Simulation summary

ZrNbFe2Co2 [Imm2] was studied in DFT-PBEsol (remark: doubtful), where its net moment equals 0.48 μB/atom.